Simulation summary

When a slab model of the orthorhombic Pca21 ZrO2 (011) surface (free-standing, 8 cation layers) (c as the polar axis, biaxial strain of +3%, no adsorbates, positive and negative faces defined by the unrelaxed slab's polarization) is calculated with PBEsol on r2SCAN+rVV10 geometries (remark: not checked against measurements; the film left that phase as it relaxed, and what it became depends on the search), the slab excess energy over the equally strained bulk, divided by the combined area of both faces is 1.193 J m-2, the formation energy from unstrained monoclinic (P21/c) bulk is 495.4 meV per cation and the electron potential energy in vacuum outside the positive polar surface minus that outside the negative one is 0.00 eV. We ran PBEsol on r2SCAN+rVV10 geometries on a slab model of the orthorhombic Pca21 HfO2 (001) surface (free-standing, 6 cation layers) (c as the polar axis, each termination takes up 2 HCl per cell of area 26 Å², terminations named for their as-cleaved polarity) (remark: not checked against measurements; the film left that phase as it relaxed, and what it became depends on the search) and found that its slab energy in excess of the bulk crystal and free HCl at 0 K, divided by the total area of both surfaces is -0.143 J m-2 and its formation energy relative to monoclinic P21/c bulk and gas-phase HCl at 0 K is 21.0 meV per cation. We ran r2SCAN on r2SCAN+rVV10 geometries on a slab model of the orthorhombic Pca21 Hf0.5Zr0.5O2 (101) surface (free-standing, 5 cation layers) ([001] polar axis, Hf and Zr on alternating atomic planes, pristine surfaces) (remark: not checked against measurements; includes the effect of the field from its faces' net charge; it may have no barrier to the lower form; only metastable) and found that its slab energy in excess of the bulk crystal divided by the total area of both surfaces is 1.868 J m-2 and its energy with respect to the bulk monoclinic (P21/c) phase is 912.8 meV per cation.